Computed values

* Fe7Sn4 [P-6m2]: AM05 electronic density of states near the Fermi level (within about 0.4 eV) 0.945 states/eV per atom, spin polarization near the Fermi level -52.24 %, highest spin magnetic moment among all atomic sites 2.499 Bohr magnetons
* indium monoselenide, sheet, isotropic in-plane strain of -0.75%: HSE06@PBE theoretical electronic band gap 2.16 eV
* monoclinic ordered Hf₀.₅Zr₀.₅O₂ [No. 7], uniaxially strained by +1% along [010]: MACE-MPA-0 (machine-learned potential) volume 11.6 Å³/atom
* double perovskite Ba₂LiOsO₆, (111) in-plane biaxial strain of +1.5%: hybrid DFT (HSE06) total magnetic moment per atom 0.10 μB per atom